Simulation summary

* CsNa2TaSe3O in Cm, at 2 GPa: GW (G₀W₀@HSE06) computed E$_{g}$ 4.7 eV
* SnPtHf$_{6}$ in #147: MS2 computed E$_{g}$ 0.0 eV
* Ru$_{2}$V$_{3}$ in #12: HSE06 computed E$_{g}$ 0.0 eV
* Fe$_{3}$MnHf$_{2}$ in #166: PBEsol+DMFT computed E$_{g}$ 0.0 eV
* C$_{6}$Cl$_{2}$N$_{4}$S$_{2}$ in #14, at 6 gigapascals: HSE06+D3 computed E$_{g}$ 1.3 eV
* AlGaInSb$_{3}$ in #1, chemically ordered, P1: PBEsol computed E$_{g}$ 0.0 eV
* MoSnS$_{3}$Se in #12: rev-vdW-DF2 computed E$_{g}$ 0.0 eV
* SnRb$_{2}$SeTe in #11: optB88-vdW computed E$_{g}$ 0.9 eV